Simulation summary

Zr<sub>3</sub>Ir<sub>2</sub>Cu (P4/mmm) by DFT-r2SCAN → formation energy -0.67 eV per atom
Ni<sub>6</sub>RhCo (P4/mmm) by RPA@PBEsol (remark: doubtful: it includes the strain energy of another functional's geometry) → formation energy 0.01 eV per atom
Rb<sub>2</sub>Ge<sub>3</sub>Te<sub>5</sub> (C2/m) by DFT-r2SCAN → formation energy -0.46 eV per atom
AuCu5 (P-62m) by DFT-r2SCAN → formation energy 0.00 eV per atom